the product complex of the gas-phase ligand exchange Mo(CH3)Cl4 + Al(CH3)3 → Mo(CH3)2Cl3 + Al(CH3)2Cl, doublet by ωB97X-D3(BJ) => length of the Mo–Cl bond that is cleaved in the reaction 2.62 Å, MBO(Mo–Cl) for the bond broken during the reaction 0.57, length of the Al–C bond that is cleaved in the reaction 3.65 Å, MBO(Al–C) for the bond broken during the reaction 0.00, Mo-C internuclear distance for the bond formed in going from reactants to products 2.10 Å, Mo-C Mayer bond order (bond formed by the reaction) 1.12